{"formula": "Ca5Ge3H", "sg": "I4/mcm", "case": "neutral Ge vacancy (9-fold site), 36-atom cell", "xc": "DFT-PBEsol", "remark": "doubtful: it relaxed to a cell whose proportions differ from the given one's by over 8%", "DOS near EF (about ±0.4 eV) [states/eV per atom]": 0.421}
{"formula": "trigonal VBaKF6", "sg": "P3m1, No. 156", "case": "neutral interstitial K, 27-atom host supercell", "xc": "DFT-r2SCAN", "net magnetic moment of the simulation cell (spin only) [μB]": 7, "maximum spin magnetic moment on a single atom [μB]": 2.061}
{"formula": "rhombohedral zinc selenide", "sg": "R3m, No. 160", "case": "(11-20) facet, t_film = 10.0 Å", "experiment": "ZnSe (F-43m): ionisation energy 6.76 eV", "xc": "DFT-HSE06", "E_vac − E_VBM [eV]": 6.36}
{"formula": "stibnite antimony trisulfide", "experiment": "band gap 1.7 eV (antimonite)", "xc": "DD-r2SCANH", "calculated widest band gap in the vicinity of the Fermi level [eV]": 1.812, "calculated HOMO-LUMO energy gap ΔEHL [eV]": 1.812}